Computed values

At the r2SCAN level, Ni1 Y1 Zn2 (space group Cmcm) shows a formation energy of -0.39 eV per atom.
According to r2SCAN with spin–orbit coupling, C12H18MoS6 (space group P-1) has a valence spin splitting of 0.00 meV, a valence spin splitting coefficient α of 0.00 eV Å, a conduction spin splitting of 0.00 meV and a conduction spin splitting coefficient α of 0.00 eV Å.
At the r2SCAN+rVV10 level, Fe2 Nb5 Se20 V1 (space group Pm) shows a nearest neighbours (Se–Se) of 2.35 Å, a nearest neighbours (Fe–Se) of 2.42 Å, a nearest neighbours (V–Se) of 2.44 Å and a nearest neighbours (Nb–Se) of 2.47 Å.
According to r2SCAN, Ta3S4 (space group P63/m) has a states at the Fermi level of 0.44 per eV per atom.
According to r2SCAN+U, Cs2MnP2O7 (space group Pnma) has an electrons per atom (filled shells, Cs 5p) of 6.0, a band centre from the valence band top (filled shells, Cs 5p) of -7.25 eV, an electrons per atom (filled shells, Mn 3d) of 5.2, a band centre from the valence band top (filled shells, Mn 3d) of -1.92 eV, an electrons per atom (filled shells, P 3p) of 1.1 and a band centre from the valence band top (filled shells, P 3p) of -5.94 eV.
At the r2SCAN level, Ba1 Cu1 Pd1 Si2 (space group I4̄m2) shows a states at the Fermi level of 0.51 per eV per atom.
At the r2SCAN level, B2 Ca2 Pt7 Sr1 (space group R3̄m) shows a formation energy of -0.88 eV per atom.
According to r2SCAN, Cu1 Fe1 Pt6 (space group P4/mmm) has a volume of 14.5 Å³ per atom.
At the r2SCAN+rVV10 level, Au4 Ba3 Sb4 (space group C2/m) shows a formation energy of -0.84 eV per atom.
At the r2SCAN level, Cu1 In1 S4 Sn1 (space group Imma) shows an electron mass (along b) of 0.34 m_e, an electron mass (along c) of 0.42 m_e and an electron mass (along a) of 0.60 m_e.
According to r2SCAN+rVV10, Bi4Se5S (space group C2/m) has a gap slope with pressure of -67.0 meV/GPa, a computed gap slope with log volume of 2.11 eV, a computed least direct gap slope with log volume of 0.64 eV and a hydrostatic bulk modulus of 31.5 GPa.
At the r2SCAN level, As3 La1 Zn3 (space group Ama2) shows a distance to the next valence band of 0.00 eV.
At the r2SCAN level, Au5 Mn1 (space group P4/mmm) shows a sizes of spin moments (with spin-orbit coupling, Mn) of 4.12 μB and a net spin moment (with spin-orbit coupling) of 4.18 μB per formula unit.
According to r2SCAN+rVV10, Br2 Ni1 S6 (space group P1̄) has a distance to the next valence band of 0.18 eV.
At the r2SCAN level, Al1 Ti1 Zn6 (space group Cmmm) shows an interband ε2 (3 eV) of 29 and an interband ε2 (5 eV) of 5.9.
According to r2SCAN+rVV10, La4Sb2PTe (space group P2/m) has a reflectance (450 nm) of 35 %, a reflectance (550 nm) of 34 %, a reflectance (633 nm) of 32 % and a reflectance (650 nm) of 33 %.